First-principles data

1. monoclinic Y6CoCu5 in C2/m, substitutional Li impurity at the Cu site (site 2 of 3), 1-in-10 replacement: r2SCAN substitution energy 0.59 eV
2. PdGeSe3 in C2/m: HSE06 computed widest band gap in the vicinity of the Fermi level 1.649 eV, computed E_LUMO − E_HOMO 1.649 eV
3. BaZrIr in P4/nmm: r2SCAN density of states N(E) averaged over approximately EF ± 0.4 eV 0.901 states/eV per atom
4. monoclinic BaSbP2 in C2/m: HSE06 computed band-gap energy 0.00 eV
5. monoclinic Ca2Pd2Ge in C2/c: r2SCAN volume per atom 21.2 Å3/atom
6. tetragonal TaVAl6 in P4/mmm: PET-OMAD-S (machine-learned potential) arithmetic mean of the Voigt and Reuss shear moduli 90.24 GPa, E_VRH 219.0 GPa, elastic modulus C11 223.3 GPa, elastic modulus C12 109.1 GPa, elastic modulus C13 54.98 GPa, elastic modulus C33 260.7 GPa
7. monoclinic CuAgGe2P2S2 in Pm: PBEsol volume per atom 19.8 Å3/atom
8. monoclinic Na3ScF6, substitutional Cd impurity at the Sc site, 1-in-4 replacement: HSE06 computed widest band gap in the vicinity of the Fermi level 6.956 eV, computed E_LUMO − E_HOMO 0.567 eV, total spin moment per cell 1 μ_B, highest spin magnetic moment among all atomic sites 0.250 μ_B